Computed values

Fe2Al3Si3 (space group P21/c) by r2SCAN → ΔEf -0.21 eV per atom